First-principles data

Q: What does r2SCAN give for an O atom (neighbours Zn at 1.92 Å (which has 5 O), Zn at 2.00 Å (4 O), In at 2.09 Å (6 O), In at 2.51 Å (6 O); 2.52 Å from the defect) at interstitial H (charge 0; as H on metal; nearest metals Zn at 1.7 Å, In at 2.1 Å, In at 2.7 Å, In at 3.1 Å and Ga at 3.3 Å) in amorphous InGaZnO4 (remark: a learned potential made the glass; the structure isn't a minimum in HSE06; this form is never the stable one in HSE06)?
A: The contact hyperfine parameter for O-17 is -31.7 MHz, the smallest-magnitude ¹⁷O A-tensor principal component is -14.6 MHz, the intermediate-magnitude principal component of the oxygen-17 hyperfine interaction is -14.7 MHz and the ¹⁷O HFC tensor principal value of greatest magnitude is -65.9 MHz.

Q: What does r2SCAN give for tungsten (W) (Im-3m, #229) (one-dimensional strain normal to (110), laterally clamped) (remark: not checked against measurements; in r2SCAN an instability sets in before the peak)?
A: The theoretical strength σ_th without Poisson contraction (uniaxial strain, first Cauchy stress peak) is 56.1 GPa, the ε_eng at peak tensile stress is 27 % and the ideal strength divided by the uniaxial-strain modulus is 0.104.

Q: What does harmonic transition-state theory on r2SCAN+rVV10//rev-vdW-DF2 give for the reaction Ni(Cp)* → Ni(cyclo[CCHCHCHCH])* + H* on Si-terminated NiSi2(111) (remark: the same calculation in rev-vdW-DF2 missed its lab check on barriers)?
A: The log10 of the forward rate constant in s⁻¹ at 200 °C is -5.9, the log10 of the forward rate constant in s⁻¹ at 300 °C is -2.5, the log10 of the forward rate constant in s⁻¹ at 400 °C is -0.1 and the log10 of the reverse rate coefficient in s⁻¹ per surface site at 300 °C, for unit coverages of the reacting species is -3.2.

Task: estimate the HSE06 on r2SCAN geometries result for an In atom dissolved interstitially in amorphous Si2N2O (energetically preferred site of each cell, arithmetic mean over cells) (remark: not checked against measurements; a learned potential made the glass; the guest binds to a flaw of the glass in some cells).
Answer: ε(+3/+2) − E_v 0.26 eV and ε(+2/+1) − E_v 0.52 eV

Task: estimate the RPBE//r2SCAN+rVV10 result for the reaction Hf* + PEt3(g) → Hf(PEt3)* at a top Hf atom (originally bonded to 4 O and 3 Cl) on m-HfO2(-111) chlorinated to 9.2 Cl per nm² (simulation cell with a 1.31 nm² cross-section parallel to the surface) (remark: not checked against measurements; a state may be metastable; includes the strain of a crowded layer; may include a rearrangement of the surface).
Answer: reaction energy of the ligand uptake step -2.13 eV

Q: What does rev-vdW-DF2 give for the band of the N-H stretch of NH bonded to two Si (the higher in wavenumber of 2 such; one mode per cell) at the reacting site after the step N-H* + Hf(OMe)4 → N-Hf(OMe)3* + MeOH on β-Si3N4(0001) with 6.0 NH2/nm² and 6.0 NH/nm² (cell covering 1.5 square nanometres) (remark: not checked against measurements; the product may have lower forms)?
A: The I_IR per cell (E ⊥ surface) is 2.4 km/mol.

Task: estimate the transition-state theory on HSE06-D3(BJ)//r2SCAN+rVV10 result for the ligand transfer O* + COCl2 → O-COCl* + Cl*, which hands Cl to a top Al atom (originally bonded to 3 O) on α-Al2O3 (0001), clean surface (simulation cell with a 1.37 nm² cross-section parallel to the surface) (remark: not checked against measurements; the barrier may be largely the molecule's release from another site).
Answer: log10 of the rate of passing over the activation barrier in s⁻¹ per available site, gas reactant at 1 Torr, 150 °C 2.8, log10 of the rate of passing over the activation barrier in s⁻¹ per available site, gas reactant at 1 Torr, 250 °C 2.5, log10 of the rate of passing over the activation barrier in s⁻¹ per available site, gas reactant at 1 Torr, 350 °C 2.3, log10(k/s⁻¹) from the adsorbed state at 150 °C 3.0, log10(k/s⁻¹) from the adsorbed state at 250 °C 4.8 and log10(k/s⁻¹) from the adsorbed state at 350 °C 6.1

Q: What does r2SCAN give for O on S's site next to W on Mo's site in 2H-MoS2 (P63/mmc) (2H polytype, at the measured lattice, charge 0, Cs symmetry)?
A: The oxygen–tungsten bond distance in the defect center is 2.038 Å and the net integrated spin magnetization is 0 Bohr magnetons.

Q: What does r2SCAN+rVV10 give for silicon-doped rocksalt AlN, dopant site fraction 6.25%, compensating cation-vacancy site fraction 2.08% (fully relaxed, single Al44Si3N48 SQS)?
A: The average Bader charge of Al is 2.55 e, the average Bader charge of Si is 3.16 e and the average Bader charge of N is -2.53 e.

Task: estimate the rev-vdW-DF2 result for the reaction Ti(N(CH3)2)2(NH)Cl* → Ti(N(CH3)2)2(NH)* + Cl* on N/Ti-terminated TiN(100) (remark: this method puts whole depositions too far uphill).
Answer: energy change of the surface reaction, each species adsorbed on its own 0.91 eV

Task: estimate the PBEsol ΔSCF on r2SCAN+rVV10 geometries result for a C atom (bonded to 3 H and Si; one of 3 alike) of intact adsorbed SiMe3Cl on bare Cu(111) surface (surface coverage 1.14 nm⁻²) (remark: not checked against measurements; the hole is probably overscreened in this small cell).
Answer: vacuum-referenced C 1s binding-energy shift (work function of the adsorbate-free surface added) vs. C bonded to 3 H and Si in gas-phase trimethylsilyl chloride -0.95 eV

Task: estimate the RPBE result for an ordered alloy with Fe on 1 of 8 Al sites in AlN (P63mc) (wurtzite structure, neutral Al7FeN8 cell of symmetry P3m1, in shear on (10-10) along [-12-10], other stresses relaxed) (remark: not checked against measurements; earlier instabilities weren't tested).
Answer: ideal shear strength (first maximum of the true stress) 16.6 GPa, γ_eng at τ_peak 24.5 % and relative change in ideal shear strength τ_max vs. the pure host -7.6 %

Task: estimate the r2SCAN result for Nb_Ta substitutional defect in amorphous Ta2N (mean of the per-site values) (remark: not checked against measurements; a learned potential made the glass; sites were chosen for an easy hop of the host's atom).
Answer: dopant–vacancy pair binding energy, adjacent Ta vacancy, positive if attractive 0.08 eV, activation barrier for a jump into an adjacent vacant Ta site 0.57 eV and ΔQ relative to Ta self-diffusion (ΔE_m − E_b, vacancy mechanism, E_b > 0 for attraction) -0.16 eV

Task: estimate the r2SCAN result for C on Si's site next to Zn on Si's site in diamond cubic Si (Fd-3m) (charge 0, C3v symmetry, local vibrational mode: the highest of 2, 2-fold degenerate) (remark: another spin is lower in r2SCAN).
Answer: fraction of the mode's kinetic energy localized on the defect's C atom 0.80, greater of the fractional contributions to the mode kinetic energy from the 2 Si neighbours 1.95 Å away from the C of the defect 0.07, squared amplitude of the normalised mass-weighted eigenvector on a Si atom 1.95 Å from the defect C, smaller of 2 such values 0.06 and fractional contribution to the mode kinetic energy from a Si neighbour 1.96 Å away from the C of the defect 0.06

Q: What does HSE06 give for a vacancy of In in CuAu-I ordered InGaAs2 (P-4m2) (net spin 2 μB at charge -1 and 1 μB at charge -2) (remark: such energies were too low in their lab check)?
A: The vertical photoionization energy for electron emission from charge state -2 is 0.28 eV and the vertical emission energy for radiative capture of a hole by the defect in charge state -2 is 0.34 eV.

Task: estimate the r2SCAN ΔSCF on r2SCAN+rVV10 geometries result for a C atom (in C16H41N4Nb; bonded to 2 H, N and C; C-N 1.50 Å, C-C 1.51 Å) of reacted Nb(NtBu)(NEt2)3 (turned into C16H41N4Nb (with H2 from the slab, on O)) on (101)-oriented α-cristobalite SiO2 with a single-silanol surface concentration of 4.9 × 10¹⁴ cm⁻² (surface coverage 0.61 nm⁻²) (remark: not checked against measurements; other products may be lower).
Answer: core-level C 1s binding-energy shift (relative to C bonded to 2 H, N and C in gaseous Nb(NtBu)(NEt2)3) -0.04 eV, initial-state part of the C 1s shift (relative to C bonded to 2 H, N and C in gaseous Nb(NtBu)(NEt2)3) 0.61 eV and final-state (screening) part of the C 1s shift (relative to C bonded to 2 H, N and C in gaseous Nb(NtBu)(NEt2)3) -0.65 eV

Q: What does r2SCAN ΔSCF on r2SCAN+rVV10 geometries give for a surface Mo atom (bonded to 2 O and 9 Mo, and to N of the adsorbate; 1.1 Å below the adsorbate-free surface's top heavy atom) beside adsorbed atomic N on Mo(110) with one threefold-site O atom per two top-layer Mo atoms (2×1 periodicity) (surface coverage 0.89 nm⁻²)?
A: The E_B(Mo 3d5/2) (E_F = 0, calibrated to one experimental line) is 228.32 eV, the XPS chemical shift of Mo 3d5/2 from the substrate component is 0.42 eV, the initial-state contribution to the Mo 3d5/2 core-level shift relative to the substrate peak is 0.49 eV and the final-state contribution to the Mo 3d5/2 core-level shift relative to the substrate peak is -0.07 eV.

Task: estimate the ωB97M-V/C-PCM//B3LYP-D4 result for the aqueous-phase reaction of F⁻ with Si(SiH3)2(OH)-SiH3 (Si cluster model) that breaks the Si-Si bond (1 further explicit water, etchant at 1 mol/L, associative path) (remark: this method missed its lab check; in ωB97M-V/SMD it lies below a neighboring minimum, so is no barrier from that side; with so few waters the separated reactants lie too high, so the etchant seems too reactive).
Answer: G_rel of the 3rd TS (H transfer, T = 25 °C, zero at separated reactants) 5.8 kJ/mol

Task: estimate the r2SCAN+rVV10 result for molybdenum on the indium site in ordered In0.75Al0.25As (P-43m, #215) (chemically ordered alloy) (remark: this charge state isn't settled).
Answer: Bader charge on Mo for defect charge state q = 0 0.89 e

Q: What does HSE06 + Boltzmann transport with a constant mean free path give for Cu4CaP2 (P42/mnm, #136) (r²SCAN geometry) (remark: not checked against measurements)?
A: The transverse Lorentz-force magnetoresistance Δρ/ρ (mean over three axes, B × MFP = 100 T nm) is 1.4 %, the transverse Lorentz-force magnetoresistance Δρ/ρ (mean over three axes, B × MFP = 1000 T nm) is 48 %, the relative resistivity change from orbital motion in a longitudinal magnetic field, averaged over three axes at Bℓ = 100 T nm is 0.79 % and the relative resistivity change from orbital motion in a longitudinal magnetic field, averaged over three axes at Bℓ = 1000 T nm is 19 %.

Task: estimate the PBEsol on HSE06 geometries result for the mean line of the regular In atoms inside the InP in a stack of pseudomorphic In0.5Ga0.5As layer on an InP(001) substrate (remark: one small model of the interface; the alloy is an ordered stand-in).
Answer: SD of the initial-state In 3d CLS over atomic sites 0.01 eV

Task: estimate the CCSD(T)//ωB97X-D3(BJ) result for the gas-phase ion-pair formation e⁻ + GeF2 → GeF⁺ + F⁻ + e⁻ (remark: not checked against measurements).
Answer: 0 K thermochemical limit for the reaction 9.82 eV

Q: What does r2SCAN give for the fcc Al(111)/Al(111) interface with 8 × 10¹⁴ N atoms/cm² between the two sides (bottom-to-top order, close-packed directions parallel, both leads aligned) (remark: an idealized interface)?
A: The shortest N–Al interatomic distance is 1.84 Å.

Task: estimate the RPBE result for Ag substituting for Al at the Σ5 (210)[001] symmetric tilt grain boundary in L12 Al3Sc (solute coverage 0.89 atoms/nm²) (remark: not checked against measurements).
Answer: lowest segregation energy relative to the same kind of site in bulk Al3Sc (negative if bound) -0.49 eV

Task: estimate the r2SCAN+rVV10 result for a neutral P atom on N's site in clean GaN(0001) with a 2×2 Ga-adatom reconstruction (cell cross-section 1.05 nm² parallel to the surface).
Answer: average bond distance ⟨r⟩ to the surrounding host atoms for P in the second atomic plane 2.27 Å and average bond length between a P atom in the sixth atomic layer and its host neighbors 2.20 Å

Task: estimate the r2SCAN+rVV10//rev-vdW-DF2 result for the conversion of adsorbed CH3CH2C(O)CHCCHCH and adsorbed oxygen into adsorbed CH3CH2C(O)CHCCHC and adsorbed OH on Ir(211) (remark: not checked against measurements).
Answer: energy change of the surface reaction, each species adsorbed on its own -0.10 eV

Q: What does HSE06 on r2SCAN geometries give for an In atom (with a share of the trapped electrons; neighbours O at 2.24, 2.24, 2.26, 2.32 and 2.41 Å; nearest metal In at 3.04 Å; 1.75 Å from the defect) at an O vacancy (charge 0; the missing O was bonded to 3 In; nearest metals In at 1.5 Å, In at 1.8 Å, In at 3.0 Å, In at 3.6 Å and In at 3.7 Å) in amorphous In2O3 (remark: such values missed their lab check, which had only other elements; a learned potential made the glass)?
A: The nuclear quadrupole interaction constant C_Q(¹¹⁵In) is 201 MHz and the η_Q is 0.65.

Task: estimate the r2SCAN+rVV10//rev-vdW-DF2 result for the reaction CH3C(C)CH2* → CH3C(C)CH* + H* on Ru(0001) (remark: not checked against measurements).
Answer: energy change of the surface reaction, each species adsorbed on its own -0.27 eV

Task: estimate the r2SCAN with HSE06 band edges result for a tantalum interstitial in alpha-gallia (remark: a lower state may be missing; a further charge may be stable).
Answer: most positive stable charge 5 e and lowest stable charge state 0.00 e

Task: estimate the a mean-field microkinetic model on rev-vdW-DF2 (worse than guessing on published processes) result for thermal ALD of rhodium on (111)-oriented rhodium by sequential exposure to Rh(C2H4)2(acetylacetonate) and H2O2 (doses: 10 Pa for 2 s then 100 Pa for 10 s, with 5 s purges, acac: acetylacetonate) (remark: this model missed its lab check; the model has no sink for the precursor's carbon, so any that stays limits growth; no sign that the precursor is stable; rests on which adsorbates are assumed to crowd each other; the precursor may go on decomposing, so the real window may end far lower; the film may be impure).
Answer: ALD window upper limit (scan range 50–400 °C) 400 °C

Task: estimate the r2SCAN-D4//ωB97X-D3(BJ) result for the gas-phase dissociative ionization e⁻ + InEt2(hmds) → InEt2 + hmds⁺ (rearranged) + 2 e⁻ (hmds: bis(trimethylsilyl)amido) (remark: not checked against measurements).
Answer: 0 K thermochemical limit for the reaction 9.14 eV

Q: What does r2SCAN + SOC give for Ni2Ge (Pnma) (r2SCAN structure, axes b < a < c)?
A: The specific Sharvin conductance, (111) plane is 0.626 ×10¹⁵ S/m².